First-principles data

| compound | case | method | remark | Ir-C distance in the transition state (breaking bond) [Å] | C-O distance in the transition state (forming bond) [Å] | magnitude of the transition state's imaginary frequency (rigid slab) [cm-1] | net Bader charge on the adsorbate in the transition state [e] | zero-point correction to the forward barrier [eV] |
|---|---|---|---|---|---|---|---|---|
| IrH(CO)4* + O* → IrH(CO)3* + CO2* on Ir(111) (7.4 O/nm² precoverage) | 1.61 nm² cell | rev-vdW-DF2 | the barrier may be too low, as DFT didn't follow the whole path; DFT didn't follow the whole path; an earlier saddle may be higher | 2.68 | 1.92 | 328 | -0.56 | 0.00 |